At the HISS level, sodium on a lattice site in C (space group Fd$\bar{3}$m, cubic) (overall spin moment 1 μB when the defect charge is -2, 0 μB when it is -3) (remark: an unsure charge correction; this method missed its lab check) shows an ε(−3/−2) − E$_{v}$ of 5.28 eV and an E$_{c}$ − ε(−3/−2) of 0.74 eV.